compound, symmetry, system, functional, remark, result
NbS2Se4Sn2, P3m1, -2.4% equibiaxial strain in (0001), WC, -, electronic density of states near the Fermi level (within about 0.2 eV) 0.518 states/eV per atom
BaBiCu2Sb, Pmmn, -, GGA-PBEsol, doubtful, electronic density of states near the Fermi level (within about 0.2 eV) 0.352 states/eV per atom
GaInLa3Pt3Sn, Pm, -, r2SCAN meta-GGA, -, electronic density of states near the Fermi level (within about 0.2 eV) 0.595 states/eV per atom
Au2In2Sb, P3m1, -, BEEF-vdW, -, electronic density of states near the Fermi level (within about 0.2 eV) 0.442 states/eV per atom
AgCo2SbTe4, I-42m, -, r2SCAN meta-GGA, -, electronic density of states near the Fermi level (within about 0.2 eV) 0.792 states/eV per atom; single-crystal elastic constant C11 67.98 GPa; single-crystal elastic constant C12 48.45 GPa; single-crystal elastic constant C13 51.01 GPa; single-crystal elastic constant C33 70.55 GPa; single-crystal elastic constant C44 -1.74 GPa
YLu2Cu3, P4/mmm, -, r2SCAN meta-GGA, -, electronic density of states near the Fermi level (within about 0.2 eV) 0.493 states/eV per atom
Mo3Pd, Pm-3n, on the lattice of Nb3Pd, HSE06 hybrid DFT, -, electronic density of states near the Fermi level (within about 0.2 eV) 0.834 states/eV per atom
Bi4SiSnZn2, I-4, -, GGA-PBEsol, -, electronic density of states near the Fermi level (within about 0.2 eV) 0.085 states/eV per atom
STe3WZr, P3m1, -, GGA-PBEsol, doubtful, electronic density of states near the Fermi level (within about 0.2 eV) 0.370 states/eV per atom
Ni5GaP, P4/mmm, on the lattice of Pd5GaP, HSE06 hybrid DFT, -, electronic density of states near the Fermi level (within about 0.2 eV) 0.152 states/eV per atom; Voigt–Reuss–Hill shear modulus 32.76 GPa; Hill-averaged Young's modulus 72.53 GPa; single-crystal elastic constant C11 78.49 GPa; single-crystal elastic constant C12 30.52 GPa; single-crystal elastic constant C13 0.11 GPa
B4InSb5, Imm2, -, r2SCAN meta-GGA, -, electronic density of states near the Fermi level (within about 0.2 eV) 0.074 states/eV per atom
Mo4W5, P-3m1, -, GGA-PBEsol, -, electronic density of states near the Fermi level (within about 0.2 eV) 0.508 states/eV per atom
CaCo5, P6/mmm, -, MGGAC, "doubtful: the cells may be in different spin or electronic states, so their differences needn't come from the stated change", electronic density of states near the Fermi level (within about 0.2 eV) 0.804 states/eV per atom; spin polarization near E_F -72.76 %; largest on-site spin moment 1.900 μ_B
GaNb2, I4/mmm, -, GGA-PBEsol, -, electronic density of states near the Fermi level (within about 0.2 eV) 0.969 states/eV per atom; ⟨v_F⟩ 2.854 10⁵ m/s; Voigt–Reuss–Hill shear modulus 70.18 GPa; Hill-averaged Young's modulus 185.5 GPa; single-crystal elastic constant C11 250.1 GPa; single-crystal elastic constant C12 149.8 GPa
FeTe4Ti2, C2/m, -, r²SCAN+rVV10, -, electronic density of states near the Fermi level (within about 0.2 eV) 0.764 states/eV per atom
Y3Zn2Ga, P-3m1, +2.4% biaxial strain in the (0001) plane, HSE06 hybrid DFT, -, electronic density of states near the Fermi level (within about 0.2 eV) 0.618 states/eV per atom; strain energy 12.56 meV atom⁻¹; average of the two in-plane principal stresses (tension taken as positive) 3.377 GPa
GeInRh2Y, P4/nmm, -, r2SCAN meta-GGA, -, electronic density of states near the Fermi level (within about 0.2 eV) 0.523 states/eV per atom
O5Ti4, I4/m, "+2% (100) biaxial strain, out-of-plane dimension fixed", HSE06 hybrid DFT, -, electronic density of states near the Fermi level (within about 0.2 eV) 0.293 states/eV per atom; strain energy 10.87 meV atom⁻¹; average of the two in-plane principal stresses (tension taken as positive) 10.26 GPa
La3Mn2N3P2, I4/mmm, -, MS-PBEl, -, electronic density of states near the Fermi level (within about 0.2 eV) 0.143 states/eV per atom; spin polarization near E_F 28.83 %; largest on-site spin moment 1.890 μ_B
A15 triniobium aluminide, Pm-3n, [001] axis strained uniaxially by -0.5%, rVV10, -, electronic density of states near the Fermi level (within about 0.2 eV) 1.547 states/eV per atom
BiSnTl, R3m, -, LDA (VWN), -, electronic density of states near the Fermi level (within about 0.2 eV) 0.383 states/eV per atom; ⟨v_F⟩ 6.622 10⁵ m/s
Hf2NiSi2, C2/m, "+2.4% (001) biaxial strain, out-of-plane dimension fixed", r2SCAN meta-GGA, -, electronic density of states near the Fermi level (within about 0.2 eV) 0.502 states/eV per atom; average of the two in-plane principal stresses (tension taken as positive) 8.502 GPa
AgP2Zr, P4/nmm, -, MS-B86bl, -, electronic density of states near the Fermi level (within about 0.2 eV) 0.337 states/eV per atom
As3GeNb2, P-4m2, -, HSE06 hybrid DFT, -, electronic density of states near the Fermi level (within about 0.2 eV) 0.203 states/eV per atom; Voigt–Reuss–Hill shear modulus 71.03 GPa; Hill-averaged Young's modulus 184.4 GPa; single-crystal elastic constant C11 200.7 GPa; single-crystal elastic constant C12 141.8 GPa; single-crystal elastic constant C13 96.56 GPa